Calculated properties

Within PW6B95-D3(BJ)//ωB97X-D3(BJ), the gas-phase silylation Ni(CH2CHCH2)Cp + Si2Cl6 → Ni(SiCl3)Cp + SiCl3CH2CHCH2 (remark: not checked against measurements; a far lower saddle may exist) is found to have an enthalpy change at 298 K from the separated reactants to the singlet activated complex of step 2 of 2 of 23.3 kJ mol⁻¹.

Within CCSD(T)//ωB97X-D3(BJ), the gas-phase conversion of Nb(OH)3Cl2 to Nb(OH)4Cl via protonolysis by H2O with release of HCl (remark: the same calculation in ωB97M-V missed its lab check on activation energies; DFT didn't confirm the whole path; its basis overbinds saddles with such heavy atoms, so the barrier is probably too low) is found to have an enthalpy change at 298 K from the separated reactants to the singlet activated complex of step 1 of 2 of -2.1 kJ mol⁻¹.

Within CCSD(T)//ωB97X-D3(BJ), the homogeneous gas reaction in which RuHCl3 and BH3 swap ligands to yield RuH2Cl2 and BH2Cl (remark: not checked against measurements; a ground state's spin is unsure; one step's saddle wasn't found in DFT; its basis overbinds saddles with such heavy atoms, so the barrier is probably too low) is found to have an enthalpy of the transition state at 298 K relative to the separated reactants for step 2 of 2 on the triplet pathway of -89.4 kJ mol⁻¹.

the gas-phase ligand exchange Ti(N(CH3)2)4 + SiH2I2 → Ti(N(CH3)2)3I + SiH2IN(CH3)2 was studied in ωB97M-V//ωB97X-D3(BJ) (remark: not checked against measurements; part of the path wasn't followed, so the barrier may be higher), where its Δ‡H at 298 K referenced to the separated reactants (singlet reaction path) equals -11.7 kJ mol⁻¹.

Within r2SCAN-D4//ωB97X-D3(BJ), the homogeneous gas reaction in which Ti(CH3)Cl3 and Al(C2H5)3 swap ligands to yield Ti(C2H5)Cl3 and Al(C2H5)2(CH3) (remark: not checked against measurements) is found to have an enthalpy change at 298 K from the separated reactants to the singlet activated complex of step 1 of 2 of 10.1 kJ mol⁻¹.

Within PBE0-D3(BJ)//ωB97X-D3(BJ), the gas-phase oxygen atom transfer reaction Pt(PF3)3 + N2O → PtO(PF3)3 + N2 (remark: the same calculation in ωB97M-V missed its lab check on activation energies; strong spin-orbit coupling is left out; a far lower saddle may exist) is found to have an enthalpy of the transition state at 298 K relative to the separated reactants for step 1 of 2 on the triplet pathway of 257.0 kJ mol⁻¹.

the homogeneous gas reaction in which WO2Cl2 and Ga(CH3)3 swap ligands to yield WO2(CH3)Cl and Ga(CH3)2Cl was studied in PW6B95-D3(BJ)//ωB97X-D3(BJ) (remark: not checked against measurements; DFT didn't confirm the whole path; part of the path wasn't followed, so the barrier may be higher), where its Δ‡H at 298 K referenced to the separated reactants (singlet reaction path) equals -12.6 kJ mol⁻¹.

Within r2SCAN-D4//ωB97X-D3(BJ), the gas-phase oxidative addition Rh(EtCp)(CO) + CH4 → RhH(EtCp)(CH3)(CO) (remark: the same calculation in ωB97M-V missed its lab check on activation energies) is found to have an enthalpy change at 298 K from the separated reactants to the singlet activated complex of step 2 of 2 of -39.1 kJ mol⁻¹.

the gas-phase ligand exchange MoCp2Cl2 + AlCl3 → MoCpCl3 + AlCpCl2 was studied in ωB97M-V//ωB97X-D3(BJ) (remark: not checked against measurements; spin-contaminated), where its enthalpy change at 298 K from the separated reactants to the singlet activated complex of step 2 of 2 equals 79.8 kJ mol⁻¹.

Within r2SCAN-D4//ωB97X-D3(BJ), the insertion channel of the gas-phase GeH2 + RhCl3 reaction leading to Rh(GeH2Cl)Cl2 (remark: the same calculation in ωB97M-V missed its lab check on activation energies; a ground state's spin is unsure) is found to have an enthalpy change at 298 K from the separated reactants to the singlet activated complex of step 2 of 2 of -318.0 kJ mol⁻¹.

Within r2SCAN-D4//ωB97X-D3(BJ), the gas-phase ligand exchange Ru(Me-amd)2(CO)2 + AlCl3 → Ru(Me-amd)Cl(CO)2 + Al(Me-amd)Cl2 (Me-amd: N,N'-dimethylacetamidinate) (remark: not checked against measurements) is found to have an enthalpy change at 298 K from the separated reactants to the singlet activated complex of step 1 of 2 of -139.9 kJ mol⁻¹.

Within r2SCAN-D4//ωB97X-D3(BJ), the homogeneous gas reaction in which RhCl3 and SiH2Cl2 swap ligands to yield RhHCl2 and SiHCl3 (remark: not checked against measurements; DFT didn't confirm the whole path; a ground state's spin is unsure; part of the path wasn't followed, so the barrier may be higher) is found to have a transition-state enthalpy at 298 K relative to the separated reactants, triplet path of -59.0 kJ mol⁻¹.

Within PBE0-D3(BJ)//ωB97X-D3(BJ), the gas-phase reaction CoCp(CO)2 + Si(OCH3)(OSiH3)3 → Co(CH3O)(CO)2 + Si(OSiH3)3(cyclo[CHCHCHCHCH]) (second reactant: a molecular model of a methoxy group; surface modeled: silica) (remark: not checked against measurements) is found to have an enthalpy change at 298 K from the separated reactants to the singlet activated complex of step 1 of 2 of 182.6 kJ mol⁻¹.

the gas-phase insertion SiH2I2 + GeH2 → GeH3SiHI2 was studied in ωB97M-V//ωB97X-D3(BJ) (remark: this method missed its lab check on activation energies; part of the path wasn't followed, so the barrier may be higher), where its Δ‡H at 298 K referenced to the separated reactants (singlet reaction path) equals -25.7 kJ mol⁻¹.